DFT results

1. gas-phase dissociative ionization e⁻ + LaEt2(OH) → LaEt(OH)⁺ (rearranged) + C2H5 + 2 e⁻: B2GP-PLYP-D3(BJ)//ωB97X-D3(BJ) (remark: not checked against measurements) thermodynamic threshold (T = 0 K) 7.33 eV
2. dimerized Si(100)-(2×1) with one terminal Si-Cl bond per dimer atom, etch step (*Ge)2(*GeCl)SiCl + Cl2(g) → (*Ge)(*GeCl)SiCl2 + *GeCl (Cl2 breaking the Si-Ge back bond; Ge in place of three of the site's Si neighbours), 1.18 nm² cell: r2SCAN+rVV10 Δμ per cell along the outward normal (final minus initial surface, any gaseous product removed) 0.00 e Å
3. a-InGaO (In:Ga = 1:5), O vacancy (charge +1; the missing O was bonded to 3 Ga; nearest metals Ga at 1.9 Å, Ga at 2.0 Å, Ga at 2.4 Å, Ga at 2.9 Å and In at 3.7 Å): HSE (remark: not checked against measurements; a learned potential made the glass) relative energy E_rel (zero at the mean of the two neighboring charge states, positive for a never-stable form) 1.62 eV
4. solid Pb(C12H28NP2Se2)2 (C12H28NP2Se2 has SMILES CC(C)P(=[Se])(N=P([Se-])(C(C)C)C(C)C)C(C)C), molecular crystal, space group C2/c, 4 formula units per primitive cell: rev-vdW-DF2 (remark: this method missed its lab check on differences between like compounds; this functional's sublimation energies depend on the pseudopotentials) static-lattice sublimation energy 227.6 kJ mol⁻¹, Δ_subH at 298 K (approximated by static Δ_subE − 2RT) 222.6 kJ mol⁻¹, intermolecular cohesive energy (molecules fixed in their crystal conformation) 246.7 kJ mol⁻¹, energy change upon gas-phase geometry optimization of a molecule extracted from the crystal -19.2 kJ mol⁻¹